DFT results

Task: estimate the DFT-PBEsol result for tetragonal CuAu2In [P4/mmm, #123].
Answer: bulk modulus 137 GPa

Task: estimate the PET-MAD-S 1.6 (machine-learned potential) result for orthorhombic La6Cd3In [Pmm2, #25].
Answer: bulk modulus 46 GPa

Q: What does HSEsol give for trigonal BaMgAu2In2 [P-3m1, #164]?
A: The bulk modulus is 59 GPa.

Q: What does DFT-PBEsol give for rhombohedral In2Al5As5Sb2 [R3m, #160]?
A: The bulk modulus is 61 GPa.

Q: What does MACE-MPA-0+D3(BJ) (machine-learned potential) give for In4PAsSb2 [R3m]?
A: The bulk modulus is 51 GPa.

Q: What does DFT-r2SCAN give for rhombohedral Na2SnGeI6 [R3, #146]?
A: The bulk modulus is 7 GPa.

Q: What does DFT-PBEsol give for monoclinic Ga2SSe2 [Cc, #9]?
A: The bulk modulus is 32 GPa.

Q: What does BEEF-vdW give for HfZrIr2As2 [P-4m2]?
A: The bulk modulus is 153 GPa.

Q: What does DFT-PBEsol give for Ir3Cu [Pmmm]?
A: The bulk modulus is 327 GPa.

Task: estimate the PET-MAD-S 1.6 (machine-learned potential) result for SrCaMgPBi [Cmc21].
Answer: bulk modulus 37 GPa

Task: estimate the DFT-HSE06 result for cubic Gd3ScO [Pm-3m, #221] (remark: not the ground state).
Answer: bulk modulus 68 GPa

Task: estimate the DFT-r2SCAN result for tetragonal CdSiN2 [I-42d, #122].
Answer: bulk modulus 193 GPa

Task: estimate the DFT-PBEsol result for orthorhombic IrPtCuAl [Pmmm, #47].
Answer: bulk modulus 237 GPa

Q: What does PET-MAD-S 1.6 (machine-learned potential) give for monoclinic CdZn3S2Te2 [Pm, #6]?
A: The bulk modulus is 54 GPa.

Task: estimate the vdW-DF3-opt1 result for tetragonal zinc indium selenide (ZnIn2Se4) [P-42m, #111].
Answer: bulk modulus 40 GPa

Task: estimate the DFT-PBEsol result for orthorhombic Al4NP3 [Amm2, #38].
Answer: bulk modulus 98 GPa

Q: What does DFT-PBEsol give for rhombohedral Na2InBiI6 [R3, #146]?
A: The bulk modulus is 14 GPa.

Task: estimate the DFT-PBEsol result for tetragonal ScAuO [P4/nmm, #129].
Answer: bulk modulus 108 GPa

Q: What does SevenNet-0 (machine-learned potential) give for monoclinic CdHgZn2Te4 [Cm, #8]?
A: The bulk modulus is 38 GPa.

Q: What does SevenNet-l3i5 (machine-learned potential) give for cubic Zr3TiN [Pm-3m, #221]?
A: The bulk modulus is 131 GPa.

Q: What does DFT-PBEsol give for orthorhombic Cd6STe5 [C222, #21]?
A: The bulk modulus is 44 GPa.

Task: estimate the PET-MAD-S 1.6 (machine-learned potential) result for rhombohedral BGa4P4Sb [R3m, #160].
Answer: bulk modulus 79 GPa

Q: What does DFT-PBEsol give for monoclinic ScBrI2 [P21/m, #11]?
A: The bulk modulus is 9 GPa.

Q: What does SevenNet-0+D3(BJ) (machine-learned potential) give for trigonal Pb3Zr2HfO9 [P3m1, #156]?
A: The bulk modulus is 127 GPa.

Task: estimate the DFT (LDA) result for cubic Cs2SiH6 [Fm-3m, #225].
Answer: bulk modulus 23 GPa

Task: estimate the PBEsol+D3 result for rhombohedral In2SeS [R3m, #160].
Answer: bulk modulus 37 GPa

Q: What does DFT-PBEsol give for trigonal TiSi5C6 [P3m1, #156]?
A: The bulk modulus is 210 GPa.

Task: estimate the DFT-PBEsol result for tetragonal RuPdNi2Ge2 [P4mm, #99].
Answer: bulk modulus 209 GPa

Task: estimate the DFT-PBEsol result for hexagonal ZrTaAs2 [P-6m2, #187].
Answer: bulk modulus 149 GPa

Task: estimate the DFT-PBEsol result for tetragonal In2Al2PAs3 [P-4m2, #115].
Answer: bulk modulus 67 GPa

Task: estimate the MACE-MPA-0 (machine-learned potential) result for orthorhombic RbNaH2I4 [I222, #23].
Answer: bulk modulus 8 GPa

Task: estimate the DFT-PBEsol result for orthorhombic Li2BeS2 [Ibam, #72].
Answer: bulk modulus 47 GPa